Simulation summary

formula  case  method  remark  result
clean anatase TiO2(101)  F atom (bonded to C; one of 2 alike) of intact adsorbed CHF3, surface concentration Γ = 0.86 nm⁻²  PBEsol ΔSCF on r2SCAN+rVV10 geometries  not checked against measurements  ΔBE(F 1s) vs. F bonded to C in CHF3(g) -0.92 eV
fluorinated bixbyite Y2O3(111) with a bridging fluorine density of 3.1 × 10¹⁴ cm⁻²  F atom (in C5HF6O2; bonded to C; 3.2 Å above the adsorbate-free surface's top heavy atom; one of 3 alike) of reacted hexafluoroacetylacetone (enol) (split into C5HF6O2 (on Y) and H (on O)), surface concentration Γ = 0.52 nm⁻²  PBEsol ΔSCF on r2SCAN+rVV10 geometries  not checked against measurements; other products may be lower  F 1s chemical shift relative to F bonded to C in gas-phase Hhfac, mean over 3 alike atoms -1.24 eV
bare Ru(0001)  F atom (in F3S; bonded to S; F-S 1.69 Å) of reacted SF4 (split into F3S (on Ru) and F (on Ru)), coverage 0.99 per nm²  RPBE ΔSCF on r2SCAN+rVV10 geometries  not checked against measurements; other products may be lower  ΔE_B(F 1s) + Φ(adsorbate-free surface), relative to the average over 4 F bonded to S in gaseous SF4 -5.17 eV
fluorinated monoclinic HfO2(001), with 7.6 bridging F per nm²  F atom (in F5Mo; bonded to Mo; F-Mo 1.81 Å; one of 3 alike) of reacted MoF6 (split into F5Mo (on Hf and O) and F (on Hf)), coverage 0.95 per nm²  PBEsol ΔSCF on r2SCAN+rVV10 geometries  not checked against measurements; one of several forms of this termination; the surface is metastable, as it has a lower form; other products may be lower; less sure, as electrons probably drifted into a level that the hole pulls down  ΔBE(F 1s) vs. F bonded to Mo in MoF6(g) -1.53 eV